{"formula": "orthorhombic YSi(111) on top of orthorhombic Ag₂SO₄(011)", "xc": "r²SCAN+rVV10", "shortest distance across the interface [Å]": 2.29, "interface dipole potential [eV]": -0.664}
{"formula": "rhombohedral PdCoO₂(0001) on top of rhombohedral InGaZnO₄(112̄0)", "xc": "r²SCAN+rVV10", "shortest distance across the interface [Å]": 2.06, "interface dipole potential [eV]": -0.0113}
{"formula": "monoclinic NdNbO₄(110) on top of cubic Si(111), coincidence cell 2", "xc": "r²SCAN+rVV10", "shortest distance across the interface [Å]": 1.66}
{"formula": "tetragonal Sn(100) on top of rhombohedral NiS(101̄1)", "xc": "r²SCAN+rVV10", "shortest distance across the interface [Å]": 2.58}